| Formula | Functional | Remark | Energy of the substitutional Ru above the most stable state of Ru there [eV] | Energy of the pair of substitutional Ru and a vacancy on Cu sites above the most stable state of Ru there [eV] | Energy of the Ru interstitial or interstitialcy above the most stable state of Ru there [eV] |
|---|---|---|---|---|---|
| Ru diffusion along the Σ5 (210)[001] symmetric tilt grain boundary in fcc Cu | RPBE | the same calculation in r2SCAN missed its lab check | 0.00 | 0.34 | 0.18 |